First-principles data

Calculations on defect complex of Sn_Ga and F near the interface of amorphous Al₂O₃ on amorphous InGaZnO₄ (2.5 Å into the amorphous InGaZnO4 from interface 1) with HSE06 hybrid DFT (remark: one site in one model) yield a net spin polarization N↑ − N↓ in charge state 0 of 0.00 Bohr magnetons.
With HSE06 on r2SCAN geometries, we obtain for an O atom (bonded to 1 Ga and 3 Zn at 1.83 to 2.24 Å) in amorphous InGaZnO₄ quenched at 270 K/ps (defect-free, quenched sample 3) (remark: such values missed their lab check; a learned potential made the glass) a ¹⁷O quadrupole coupling C_Q (eQV_zz/h) of -3.19 MHz.
Calculations on an isolated slab with 6 metal-atom layers built from bulk P42/nmc HfO₂ in the (101) orientation (indexed on a 3.6 × 3.6 × 5.2 Å cell, 1×2 cell, bare, doped with 2 Y for Hf and 1 O vacancy per 89 Å² cell, dopants in the middle layers) with r2SCAN+rVV10 (remark: not checked against measurements; the doped film is only metastable; the k-mesh can miss a band edge) yield a surface ionization potential on the side where the vacuum level lies higher of 7.06 eV, an ionisation energy on the lower-vacuum-level side of 6.87 eV, an electron affinity of the surface with the higher vacuum level of 2.50 eV, an electron affinity (EA) on the lower-vacuum-level side of 2.31 eV and a calculated VBM–CBM gap (counting any surface states) of 4.56 eV.
With RPBE ΔSCF on r2SCAN+rVV10 geometries, we obtain for an O atom (in MoO2; bonded to Mo) of the adsorbed product of the step MoO2Cl* → MoO2* + Cl* (earlier: MoO2Cl2 dissociates at its bond to Cl) on bare Ru(0001) (coverage 0.99 per nm²) (remark: not checked against measurements; the product may have lower forms) an O 1s CLS vs. Mo-bonded O in gas-phase MoO₂Cl₂ (WF of the adsorbate-free surface added) of -4.40 eV.
Calculations on gaseous NHCl2⁻ (doublet, in loosely held pieces, anion of: dichloroamine) with ωB97X-D3(BJ) yield a Hirshfeld partial charge on nitrogen of -0.22 e, a Hirshfeld partial charge on hydrogen of 0.07 e, a Hirshfeld q_min(Cl) of -0.79 e, a highest net charge on an individual chlorine atom from Hirshfeld population analysis of -0.06 e, a Hirshfeld spin population on the N atom of 0.78 and a Hirshfeld spin population on the H atom of 0.03.
Calculations on HF/Rh(111) with detailed balance with unit sticking on rev-vdW-DF2 (remark: this method missed its lab check on binding energies) yield a log10 of the desorption rate constant in s⁻¹ at 200 °C of 11.6, a log10 of the desorption rate constant in s⁻¹ at 300 °C of 11.9 and a log10 of the desorption rate constant in s⁻¹ at 400 °C of 12.0.
With BEEF-vdW on rev-vdW-DF2 geometries, we obtain for an ordered monolayer of the thiol C11H25NS (R-SH → RS* + ½ H2, R = 11-aminoundecyl) on pristine Cu(111) (4.55 molecules per nm², 1 per cell) (remark: this kind of calculation missed its lab check; without the metal adatoms that real thiolates bind; such changes were mostly too negative) a work function difference (coated minus uncoated) of -1.28 eV.
With PBE0-D3(BJ)//ωB97X-D3(BJ), we obtain for the pre-reactive complex for the protonolysis reaction Al(CH₃)₂Cl + N₂H₄ → Al(NH₂NH)(CH₃)Cl + CH₄ in the gas phase (singlet) (remark: not checked against measurements) an enthalpy relative to the separated reactants at 298 K of -123.3 kJ mol⁻¹.
Calculations on Al on Si's site next to F on O's site in α-quartz SiO2 [P3221] (charge -1, spin 1/2, about C1 symmetry, nucleus: F with 1 Al at 1.76 Å, part of the defect, 2.08 Å from the atom with the most spin) with HSE06 hybrid DFT (remark: this charge is never the stable one) yield a spin-up minus spin-down electron count in the atom's Voronoi cell of 0.139 electrons, a s-projected spin magnetization within the atom's PAW sphere of 0.010 electrons and a local p-channel spin population (PAW-sphere projection) of 0.089 electrons.
With r2SCAN ΔSCF on r2SCAN+rVV10 geometries, we obtain for an F atom (in CF2; bonded to C; one of 2 alike) of reacted CF2 (inserted into a surface Si-Si bond) on 2×1-reconstructed Si(100) slab with both atoms of every dimer singly Cl-terminated (coverage 0.85 per nm²) (remark: not checked against measurements; other products may be lower) a F 1s binding energy shift relative to F bonded to C in gas-phase CF₂ of -4.05 eV, a F 1s BE shift, initial-state part (reference: F bonded to C in gas-phase CF₂) of -1.18 eV and a final-state relaxation contribution to the F 1s chemical shift from fluorine bonded to carbon in the free CF₂ molecule of -2.87 eV.
Calculations on a Ga atom (with a share of the trapped electrons; neighbours O at 1.86, 1.91 and 1.97 Å; nearest metal Ga at 2.44 Å; 1.61 Å from the defect) at an O vacancy holding one H (charge -1; as H on metal; the missing O was bonded to 3 Ga; nearest metals Ga at 1.5 Å, Ga at 1.6 Å, Ga at 2.1 Å, Ga at 2.7 Å and Ga at 3.4 Å) in amorphous 1:4:1 indium-gallium-zinc oxide with r2SCAN meta-GGA (remark: not checked against measurements; a learned potential made the glass; metals trap two of the electrons, and in HSE06 such forms are almost never as stable as charge +1; without the cell's charged background, about 0.2 eV higher per unit of positive charge; with the core hole its sign may differ) yield an initial-state gallium 1s core-electron binding energy minus its mean value in the film without defects of -0.57 eV and an initial-state Ga 1s core-level binding energy shift relative to the same atom in the defect-free structure of -0.29 eV.
With r2SCAN+rVV10, we obtain for wurtzite Al₀.₆₇Sc₀.₃₃N:Ti with 18.8% cation-site substitution and 6.25% of cation sites vacant for charge compensation (stress-free, one quasi-random Al20Sc16Ti9N48 cell) a mean Al charge state from Bader partitioning, positive for electron loss of 2.50 e, a mean Sc charge state from Bader partitioning, positive for electron loss of 1.89 e, a mean Ti charge state from Bader partitioning, positive for electron loss of 2.05 e and a mean N charge state from Bader partitioning, positive for electron loss of -2.06 e.